Simulation summary

With LAK, we obtain for argutite (GeO2) (remark: doubtful: it includes the strain energy of another functional's geometry) an energy relative to the Ima2 structure of -127.7 meV/atom.